{"compound": "atomic Br adsorbed on W(110)", "method": "detailed balance with unit sticking on r2SCAN+rVV10//rev-vdW-DF2", "remark": "the same calculation in rev-vdW-DF2 missed its lab check on binding energies", "log10 of the thermal desorption rate constant k_des in s⁻¹ at 200 °C": -29.1, "log10 of the thermal desorption rate constant k_des in s⁻¹ at 300 °C": -21.5, "log10 of the thermal desorption rate constant k_des in s⁻¹ at 400 °C": -16.2}
{"compound": "t-phase ZrO2 (space group P42/nmc) with 6.25 cation% Ti", "system": "clamped to the polar phase's (001) plane at -3% biaxial strain, in its own lowest orientation, one quasi-random Zr30Ti2O64 cell", "method": "r2SCAN+rVV10", "Q_Bader(Ti), mean [e]": 2.33, "Q_Bader(Zr), mean [e]": 2.69, "Q_Bader(O), mean [e]": -1.33}
{"compound": "adsorbed-state conversion of Ti(NH3)Br4 into Ti(HBr)(NH2)Br3 on (100)-oriented TiN with nitrogen/titanium surface termination", "method": "harmonic transition-state theory on rev-vdW-DF2", "remark": "this method missed its lab check on barriers; a bond is so stretched that an adsorbate may be little more than its pieces; further bonds break past the saddle", "log10(k_rev/s⁻¹) at 300 °C": 10.5}
{"compound": "InGaZnO4 quenched into the amorphous state at 3 K ps⁻¹", "system": "O atom (neighbours Zn at 1.99 Å (which has 4 O), Zn at 2.00 Å (4 O), Ga at 2.06 Å (5 O), In at 2.25 Å (5 O); 2.3 Å from the defect) at an O vacancy (charge +2; the missing O was bonded to 1 In, 1 Ga and 2 Zn; nearest metals Zn at 1.8 Å, Zn at 1.8 Å, Ga at 2.7 Å, In at 3.0 Å and Zn at 3.0 Å)", "method": "r²SCAN", "remark": "such values missed their lab check; a learned potential made the glass; includes a lasting rearrangement of the glass; the sign means little, as η is near 1", "NQCC C_Q for ¹⁷O [MHz]": 2.83, "asymmetry parameter of the nuclear quadrupole interaction": 0.89}
{"compound": "the gas-phase dissociation Co(MeCp) → Co + MeCp", "method": "ωB97M-V//ωB97X-D3(BJ)", "remark": "not checked against measurements; unsure, as CCSD(T) disagrees", "BDE at 0 K [eV]": 2.92}
{"compound": "surface reaction Al(CH3)2Cl(ads) + TiI4(ads) → Al(CH3)2ClI(ads) + TiI3(ads) on Al-terminated Al3Ti(110)", "method": "rev-vdW-DF2", "remark": "this method puts whole depositions too far uphill; an adsorbate has partly split", "reaction energy with each species adsorbed separately [eV]": -0.07}
{"compound": "a Si dangling bond (backed by two Si and one O) near the interface of HfO2 on Si(001)", "system": "0.6 Å into the Si from interface 2, the lower (001) face of Si against HfO2, total charge 0, reaction: Si-H + H′2 → Si-H′ + HH′", "method": "RPBE", "remark": "one path at one site in one model; the products have a lower arrangement; the same calculation in HSE06 missed its lab check", "back-reaction barrier, E_b,rev [eV]": 1.17}
{"compound": "vitreous CaMgSi2O6", "system": "reaction Si-O + H2O → Si-OH + H-O of one molecule with one Si-O bond, at one 1.7 Å bond picked for a low transition state, with the attacked Si bonded to 5 O, and the leaving O to 2 Si at an angle of 126° to the bond", "method": "r2SCAN+rVV10", "remark": "not checked against measurements; a learned potential made the glass; other bonds change too; the search is unsure in glasses with a metal", "pre-reactive complex energy relative to the separated reactants (free molecule and empty glass) [eV]": -0.67}
{"compound": "free-standing (011) slab of monoclinic (P21/c) ZrO2 with 8 cation layers", "system": "with 2 H2O taken up on each face per 38 Å² cell", "method": "PBEsol on r2SCAN+rVV10 geometries", "remark": "not checked against measurements", "energy with respect to the bulk monoclinic (P21/c) phase and isolated H2O at 0 K [meV per cation]": 45.9}
{"compound": "alpha-gallium mononitride", "system": "Fe_Ga, neutral, 5 unpaired electrons, 1e20 defects/cm³", "method": "HSE06 (partly with r2SCAN force constants) + T-matrix and Boltzmann transport", "remark": "the same calculation in r2SCAN missed its lab check; leaves out scattering by the defect's spin or reorientation", "300 K lattice thermal conductivity k_⊥c [W/m·K]": 221, "lattice thermal conductivity along the c axis at 300 K [W/m·K]": 215}
{"compound": "H + WCl6 → HCl + WCl5 (abstraction, gas phase)", "method": "CCSD(T)//ωB97X-D3(BJ)", "remark": "the same calculation in ωB97M-V missed its lab check on activation energies; a lower saddle may exist; strong spin-orbit coupling is left out; its basis overbinds saddles with such heavy atoms, so the barrier is probably too low", "Δ‡H at 298 K (doublet PES, referenced to separated reactants) [kJ/mol]": 4.3}
{"compound": "the reaction Ru(CH3)Cp(CO)* → Ru(CH3)(CO)* + (Cp)* on Ru(0001)", "method": "harmonic transition-state theory on optB88-vdW//rev-vdW-DF2", "remark": "the same calculation in rev-vdW-DF2 missed its lab check on barriers; DFT didn't follow the whole path", "log10 of the forward rate constant in s⁻¹ at 200 °C": 7.1, "log10 of the forward rate constant in s⁻¹ at 300 °C": 8.1, "log10 of the forward rate constant in s⁻¹ at 400 °C": 8.9, "log10 k_b (s⁻¹ per site, unit coverages) at 300 °C": 0.0}
{"compound": "amorphous In-Ga-Zn oxide (In:Ga:Zn = 2:1:2)", "system": "O atom (bonded to 1 In and 2 Zn; 3.55 Å from the defect) at an O vacancy (charge +2; the missing O was bonded to 2 In and 2 Zn; nearest metals In at 2.4 Å, Zn at 2.7 Å, In at 2.8 Å, Zn at 3.2 Å and In at 3.6 Å)", "method": "r²SCAN", "remark": "such values missed their lab check; a learned potential made the glass; includes a lasting rearrangement of the glass", "NQCC C_Q for ¹⁷O [MHz]": 4.30, "asymmetry parameter of the nuclear quadrupole interaction": 0.78}
{"compound": "non-crystalline In–Ga–Zn oxide with [In]:[Ga]:[Zn] = 10:1:1", "system": "60 In atoms, defect-free, quenched sample 4", "method": "r²SCAN", "remark": "not checked against measurements; a learned potential made the glass", "site-to-site standard deviation of the initial-state indium 1s core-level shift [eV]": 0.22, "lowest In 1s binding energy relative to the mean over In atoms (initial state) [eV]": -0.48, "maximum ΔE_B(In 1s) (initial-state, relative to the atoms' mean) [eV]": 0.55}
{"compound": "fluorinated monoclinic HfO2(-111), with 18.3 F per nm²", "system": "surface Hf atom (bonded to 5 F and 2 O, and to N of the adsorbate; 1.0 Å below the adsorbate-free surface's top heavy atom) beside intact adsorbed Hf(NMe2)4, coverage 0.76 per nm²", "method": "r2SCAN ΔSCF on r2SCAN+rVV10 geometries", "remark": "its lab check passed, but had no case like this; the surface is metastable, as it has a lower form; a bond of the surface opens; less sure, as electrons probably drifted into a level that the hole pulls down; less sure for a transition metal in a compound", "Hf 4f7/2 BE shift from the substrate signal [eV]": 1.42, "relaxation contribution to the Hf 4f7/2 chemical shift with respect to the substrate peak [eV]": 0.22}
{"compound": "4H-carborundum", "space_group": "P63mc", "system": "P_i, 4H polytype, charge +1, no free-carrier scattering, averaged over directions", "method": "HSE06 (partly with r2SCAN force constants) + T-matrix and Boltzmann transport", "remark": "the same calculation in r2SCAN missed its lab check on dopants that give free carriers; the defect's scattering is probably a little low; from a small supercell, whose images affect the defect strongly", "lattice thermal conductivity κ_L (300 K, 1e17 defects/cm³) [W/m·K]": 469, "phononic thermal conductivity at 300 K with 1 × 10¹⁸ defects per cubic centimeter [W/m·K]": 446, "κ_lat(300 K) at a defect concentration of 1×10¹⁹ cm⁻³ [W/m·K]": 333, "300 K lattice thermal conductivity at a defect density of 1E20 cm-3 [W/m·K]": 162}